Computed values

ordered Ta0.5Nb0.5O2 (Pmn21, #31) by r2SCAN => lattice constant a 2.905 Å, lattice constant b 9.899 Å, lattice constant c 4.933 Å, density 7.909 g/cm³, mean distance to the nearest neighbour 1.991 Å
C3H20Cl2N2O5Pt (P-1), at 1.5 GPa by GW (G0W0 from r2SCAN) => calculated band gap 4.7 eV
Na2TlInBr4 (P-1, #2) by PET-MAD-S 1.6 (machine-learned potential) => transverse speed of sound in a polycrystal 1.355 km/s, elastic Debye temperature 142.4 K
Pd2Ni2GeSi (P4mm, #99) by BEEF-vdW => density of states within about 0.2 eV of the Fermi level 0.175 states/eV per atom
InSbSeTe2 (R-3m, #166), R-3m configuration, 33% heteroatomic pairs by r2SCAN+D3(BJ) => formation energy -0.3 eV/atom
TiFeAl (I4mm) by PBEsol => formation energy -0.4 eV/atom
Li2AgF3 (P-3m1) by r2SCAN => volume 10 Å³/atom
Rh4PdSi2 (R-3m, #166) by LDA+SOC => density of states within about 0.2 eV of the Fermi level 0.633 states/eV per atom